Simulation summary

Q: What does LDA give for La-substituted wurtzite Ga₀.₇₅Sc₀.₂₅N (2.08% cation-site substitution) (fully relaxed, one Ga₃₅Sc₁₂LaN₄₈ SQS, uniform switching through the layered hexagonal (P6_3/mmc) structure) (remark: not checked against measurements)?
A: The activation barrier for ferroelectric switching is 252.6 meV per formula unit, the energy difference between the reversed and initial states at fixed dopant positions is 6.9 meV per formula unit and the half of the polarisation reversal 2P_s along the c-axis is 122.1 μC/cm².